Simulation summary

Q: What does r2SCAN+rVV10 give for O2Ti (P4_2/mnm)?
A: The computed band gap is 2.20 eV.
Experiment gives O2Ti (P42/mnm) a band gap of 3.0 eV (rutile).